DFT results

At the PBE level, yttrium niobium oxide (Y$_3$NbO$_7$) (space group Cmmm) (under 10 GPa) shows a theoretical band gap of 2.72 eV.

According to PBE, a nanosheet of NiCl$_2$ (nickel chloride) (biaxial in-plane strain ε = +1.2%) has a net magnetization of 0.67 Bohr magnetons per atom.